crystal; system; theory; remark; result
indiffusion of atomic fluorine at the cobalt/silicon-terminated CoSi₂(110) surface; the most weakly bound atom of an adsorbed layer of 9.9 F atoms/nm² (8 per cell), with the others left on the surface, from its most stable site up to 2.15 Å deep to that 2.15 to 4.3 Å deep; r2SCAN+rVV10 on rescaled rev-vdW-DF2 geometries; "not checked against measurements; the shallow and deep sites lie at nearly one depth; the layer reconstructs the surface, and other reconstructions may be lower"; ZPE-uncorrected overall barrier 0.61 eV
Si in-diffusion at the N-terminated ε-TaN(10-11) surface; 1.2 Si atoms/nm², from its most stable site on the surface to that 2.15 to 4.3 Å deep; BEEF-vdW on rescaled rev-vdW-DF2 geometries; "not checked against measurements; the saddle leads to a state with a displaced host atom"; ZPE-uncorrected overall barrier 8.23 eV
outward diffusion of H at the Ti(0001) surface; 1.9 H atoms/nm², from its most stable site up to 2.15 Å deep to that on the surface; r2SCAN+rVV10 on rescaled rev-vdW-DF2 geometries; "the same calculation in rev-vdW-DF2 missed its lab check; magnetic, but relaxed without spin"; ZPE-uncorrected overall barrier 0.39 eV
outward migration of atomic sulfur at the silicon-terminated (011) surface of IrSi; axes b < a < c, 1.3 S atoms/nm², from its most stable site up to 2.15 Å deep to that on the surface; RPBE on rescaled rev-vdW-DF2 geometries; "not checked against measurements; metastable, as a structure with a displaced host atom lies over 1 eV lower; a whole plane shifted sideways, so it may depend on the slab's size; a lower route may have been missed; the saddle leads to a state with a displaced host atom"; ZPE-uncorrected overall barrier 0.48 eV
amorphous SiO2 with 4.1 OH per nm²; "etch step (*O)SiF3 + HF(g) + NH3(g) → *OH + NH3(g) + SiF4(g) (HF breaking the last Si-O back bond, with NH3 as the proton's relay; once the site has reacted with 1 HF), at a site where one Si atom starts bonded to F at 1.56, F at 1.57, F at 1.57, O at 1.59 Å, 1.45 nm² cell"; ωB97M-V//r2SCAN+rVV10 with a CCSD(T) cluster correction; "r2SCAN+rVV10 missed its lab check on barriers; a barrierless path may exist; a better way to the gas may need less; a higher saddle may lie on the way; one patch of a glass that a learned potential made; one site of one small amorphous model; the saddle covers only a later part of the step; the surface is metastable, as it has a lower form"; overall barrier height with desorption, max(Ej − Ei) for state j after state i 1.43 eV
hydroxylated β-Ga2O3(010), with 5.8 terminal OH and 5.8 bridging OH per nm²; reaction O-H* + Ta(NMe2)5 → O-Ta(NMe2)4* + HNMe2 (first ligand exchange), 1.37 nm² cell; ωB97M-V//r2SCAN+rVV10; "r2SCAN+rVV10 missed its lab check on barriers; other bonds change too; the path ends above the lowest product, and the step's own rise may be far lower"; overall kinetic barrier for reaction and desorption (largest cumulative climb between any state and a later one) 0.49 eV
wurtzite ZnO(10-10) with a hydroxylated surface: terminal OH 3.0 nm⁻², bridging OH 3.0 nm⁻², H₂O 3.0 nm⁻²; reaction O-H* + Ta(NMe2)5 → O-Ta(NMe2)4* + HNMe2 (first ligand exchange), 1.34 nm² cell; r2SCAN+rVV10; "this method missed its lab check on barriers; a barrierless path may exist; the path ends above the lowest product, and the step's own rise may be far lower"; overall kinetic barrier for reaction and desorption (largest cumulative climb between any state and a later one) 0.95 eV
outward migration of fluorine at the Si/Ti-terminated (210) surface of TiSi; axes b < c < a, the most weakly bound atom of an adsorbed layer of 5.1 F atoms/nm² (5 per cell), with the others left on the surface, from its most stable site 2.15 to 4.3 Å deep to that up to 2.15 Å deep; r2SCAN+rVV10 on rescaled rev-vdW-DF2 geometries; not checked against measurements; ZPE-uncorrected overall barrier 0.98 eV
amorphous AlOF; ligand transfer F* + HCOOH → HCOO* + HF, which hands HCOO to a top Al atom (originally bonded to 4 F and 2 O), 1.39 nm² cell; r2SCAN+rVV10; "this method missed its lab check on barriers; a higher saddle may lie on the way; one site of one small amorphous model; other bonds change too; the barrier may be largely the molecule's release from another site; the product has a lower form; the starting site has a lower form"; overall barrier height with desorption, max(Ej − Ei) for state j after state i 3.40 eV
penetration of atomic nitrogen into the silicon-terminated (10-12) surface of NbSi₂; the most weakly bound atom of an adsorbed layer of 4.9 N atoms/nm² (5 per cell), with the others left on the surface, from its most stable site on the surface to that up to 2.15 Å deep; r2SCAN+rVV10 on rescaled rev-vdW-DF2 geometries; not checked against measurements; ZPE-uncorrected overall barrier 1.35 eV
diffusion of subsurface F toward the stepped Mo(321) surface; the most weakly bound atom of an adsorbed layer of 10.8 F atoms/nm² (6 per cell), with the others left on the surface, from its most stable site up to 2.15 Å deep to that on the surface; r2SCAN+rVV10 on rescaled rev-vdW-DF2 geometries; "not checked against measurements; a lower route may have been missed"; ZPE-uncorrected overall barrier 0.34 eV
inward diffusion of F at the Si/Ti-terminated C54-TiSi₂(131) surface; axes a < b < c, the most weakly bound atom of an adsorbed layer of 9.5 F atoms/nm² (7 per cell), with the others left on the surface, from its most stable site on the surface to that up to 2.15 Å deep; RPBE on rescaled rev-vdW-DF2 geometries; "not checked against measurements; metastable, as a structure with a displaced host atom lies lower; the saddle leads to a state with another adatom moved"; ZPE-uncorrected overall barrier 3.33 eV
(0001) face of β-Si₃N₄ bearing 6.0 NH₂ and 6.0 NH per 100 Å²; reaction N-H* + Al(NMe2)3 → N-Al(NMe2)2* + HNMe2 (first ligand exchange), 1.50 nm² cell; HSE06-D3(BJ)//r2SCAN+rVV10; "r2SCAN+rVV10 missed its lab check on barriers; the path ends above the lowest product, and the step's own rise may be far lower"; overall kinetic barrier (largest E_later − E_earlier over all pairs of states, counting desorption) 1.51 eV
H-saturated Si(100)-(2×1) dimer surface, one H per dimer atom; "reaction Si-H* + Cu(dmap)2 → Si-Cu(dmap)* + Hdmap (ligand exchange on a hydrogen-ended surface; dmap = 1-dimethylamino-2-propoxo), 1.18 nm² cell"; r2SCAN+rVV10; "not checked against measurements; a lower path may exist; the saddle may be that of another motion"; overall kinetic barrier for reaction and desorption (largest cumulative climb between any state and a later one) 1.11 eV
outward migration of nitrogen at the Co/Si-terminated (100) surface of CoSi; the most weakly bound atom of an adsorbed layer of 5.1 N atoms/nm² (4 per cell), with the others left on the surface, from its most stable site up to 2.15 Å deep to that on the surface; RPBE on rescaled rev-vdW-DF2 geometries; "not checked against measurements; magnetic, but relaxed without spin; the saddle leads to a state with a displaced host atom"; ZPE-uncorrected overall barrier 0.23 eV
hydroxylated monoclinic HfO₂ (-111) with terminal OH, bridging OH and H₂O densities of 2.3, 2.3 and 2.3 nm⁻² respectively; reaction O-H* + SiH3(NiPr2) → O-SiH3* + HNiPr2 (first ligand exchange), 1.31 nm² cell; HSE06-D3(BJ)//r2SCAN+rVV10; "r2SCAN+rVV10 missed its lab check on barriers; a higher saddle may lie on the way; the by-product is still bonded; the path ends above the lowest product, and the step's own rise may be far lower"; overall kinetic barrier for reaction and desorption (largest cumulative climb between any state and a later one) 1.05 eV